DFT results

C (Fd-3m), interstitial Mg, neutral; HSE (remark: from a small supercell, whose images affect the defect strongly); distance from Mg to each of its 4th through 5th closest C neighbors: 1.82 Å; Mg–C stretching force constant for the 4th to 5th nearest C atoms: 21.8 eV/Å²; distance from Mg to each of its 6th through 7th closest C neighbors: 1.90 Å; Mg–C stretching force constant for the 6th to 7th nearest C atoms: 15.7 eV/Å²; distance from Mg to each of its 8th through 9th closest C neighbors: 1.94 Å; Mg–C stretching force constant for the 8th to 9th nearest C atoms: 13.0 eV/Å²